At the r2SCAN + SOC level, hole carriers in AgAsS2 (space group R-3, #148) shows a Seebeck coefficient at 300 K and a carrier concentration of 1e+18 cm⁻³ of 725 uV/K, a Seebeck coefficient at 300 K and a carrier concentration of 1e+19 cm⁻³ of 527 uV/K, a Seebeck coefficient at 300 K and a carrier concentration of 1e+20 cm⁻³ of 329 uV/K and a Seebeck coefficient at 300 K and a carrier concentration of 1e+21 cm⁻³ of 130 uV/K.
According to r2SCAN + SOC, mobile electrons in Sr-Sc-Bi compound Sr3Sc2Bi4 (space group C2/m, #12) (remark: The undoped crystal's own electrons and holes change the coefficient by 10 μV/K or more up to 10¹⁹ per cm³ at 300 K, up to 10²⁰ at 600 K and up to 10²¹ at 900 K, and the second set's often at heavier doping and lower temperature too. Those values, of which some even have their sign reversed, hang on the gap, and on giving electrons and holes the same relaxation time. r2SCAN usually makes a gap too narrow. HSE06 gives these bands a gap of 0.49 eV) has a Seebeck coefficient at 300 K and a carrier concentration of 1e+18 cm⁻³ of -67 uV/K, a Seebeck coefficient at 300 K and a carrier concentration of 1e+19 cm⁻³ of -441 uV/K, a Seebeck coefficient at 300 K and a carrier concentration of 1e+20 cm⁻³ of -271 uV/K and a Seebeck coefficient at 300 K and a carrier concentration of 1e+21 cm⁻³ of -93 uV/K.
At the r2SCAN + SOC level, hole carriers in barium zinc fluoride (Ba2ZnF6) (space group I4/mmm, #139) shows a Seebeck coefficient at 300 K and a carrier concentration of 1e+18 cm⁻³ of 803 uV/K, a Seebeck coefficient at 300 K and a carrier concentration of 1e+19 cm⁻³ of 604 uV/K, a Seebeck coefficient at 300 K and a carrier concentration of 1e+20 cm⁻³ of 406 uV/K and a Seebeck coefficient at 300 K and a carrier concentration of 1e+21 cm⁻³ of 205 uV/K.
At the HSE06 + SOC level, mobile electrons in yttrium aluminum oxide (Y3AlO6) (space group R-3, #148) shows a Seebeck coefficient at 300 K and a carrier concentration of 1e+18 cm⁻³ of -684 uV/K, a Seebeck coefficient at 300 K and a carrier concentration of 1e+19 cm⁻³ of -486 uV/K, a Seebeck coefficient at 300 K and a carrier concentration of 1e+20 cm⁻³ of -293 uV/K and a Seebeck coefficient at 300 K and a carrier concentration of 1e+21 cm⁻³ of -123 uV/K.
At the HSE06 + SOC level, mobile electrons in copper magnesium gallium selenide (CuMg2GaSe4) (space group I-42m, #121) shows a Seebeck coefficient at 300 K and a carrier concentration of 1e+18 cm⁻³ of -271 uV/K, a Seebeck coefficient at 300 K and a carrier concentration of 1e+19 cm⁻³ of -105 uV/K and a Seebeck coefficient at 300 K and a carrier concentration of 1e+20 cm⁻³ of -28 uV/K.
At the r2SCAN + SOC level, mobile electrons in strontium hafnium zirconium oxide (Sr4Hf3ZrO12) (space group P-1, #2) shows a Seebeck coefficient at 300 K and a carrier concentration of 1e+18 cm⁻³ of -488 uV/K, a Seebeck coefficient at 300 K and a carrier concentration of 1e+19 cm⁻³ of -298 uV/K, a Seebeck coefficient at 300 K and a carrier concentration of 1e+20 cm⁻³ of -148 uV/K and a Seebeck coefficient at 300 K and a carrier concentration of 1e+21 cm⁻³ of -54 uV/K.
At the r2SCAN + SOC level, electrons in SrCaYBiO6 (space group P-1) shows a Seebeck coefficient at 300 K and a carrier concentration of 1e+18 cm⁻³ of -472 uV/K, a Seebeck coefficient at 300 K and a carrier concentration of 1e+19 cm⁻³ of -281 uV/K, a Seebeck coefficient at 300 K and a carrier concentration of 1e+20 cm⁻³ of -133 uV/K and a Seebeck coefficient at 300 K and a carrier concentration of 1e+21 cm⁻³ of -54 uV/K.
According to HSE06 + SOC, hole carriers in minrecordite (CaZn(CO3)2) has a Seebeck coefficient at 300 K and a carrier concentration of 1e+18 cm⁻³ of 743 uV/K, a Seebeck coefficient at 300 K and a carrier concentration of 1e+19 cm⁻³ of 545 uV/K, a Seebeck coefficient at 300 K and a carrier concentration of 1e+20 cm⁻³ of 348 uV/K and a Seebeck coefficient at 300 K and a carrier concentration of 1e+21 cm⁻³ of 163 uV/K.
According to HSE06 + SOC, hole carriers in elpasolite Cs2NaYF6 (space group Fm-3m, #225) (remark: The holes are so heavy that they may hop rather than move in bands, which the calculation assumes) has a Seebeck coefficient at 300 K and a carrier concentration of 1e+18 cm⁻³ of 798 uV/K, a Seebeck coefficient at 300 K and a carrier concentration of 1e+19 cm⁻³ of 600 uV/K, a Seebeck coefficient at 300 K and a carrier concentration of 1e+20 cm⁻³ of 403 uV/K and a Seebeck coefficient at 300 K and a carrier concentration of 1e+21 cm⁻³ of 221 uV/K.
According to HSE06 + SOC, mobile electrons in SrCa2BN3 (space group P4/mmm, #123) has a Seebeck coefficient at 300 K and a carrier concentration of 1e+18 cm⁻³ of -374 uV/K, a Seebeck coefficient at 300 K and a carrier concentration of 1e+19 cm⁻³ of -186 uV/K and a Seebeck coefficient at 300 K and a carrier concentration of 1e+20 cm⁻³ of -56 uV/K.
At the HSE06 + SOC level, mobile electrons in rubidium mercury oxide (Rb2HgO2) (space group I4/mmm, #139) shows a Seebeck coefficient at 300 K and a carrier concentration of 1e+18 cm⁻³ of -630 uV/K, a Seebeck coefficient at 300 K and a carrier concentration of 1e+19 cm⁻³ of -432 uV/K, a Seebeck coefficient at 300 K and a carrier concentration of 1e+20 cm⁻³ of -239 uV/K and a Seebeck coefficient at 300 K and a carrier concentration of 1e+21 cm⁻³ of -72 uV/K.
At the HSE06 + SOC level, mobile electrons in alpha-Na2PtO3 shows a Seebeck coefficient at 300 K and a carrier concentration of 1e+18 cm⁻³ of -618 uV/K, a Seebeck coefficient at 300 K and a carrier concentration of 1e+19 cm⁻³ of -420 uV/K, a Seebeck coefficient at 300 K and a carrier concentration of 1e+20 cm⁻³ of -230 uV/K and a Seebeck coefficient at 300 K and a carrier concentration of 1e+21 cm⁻³ of -83 uV/K.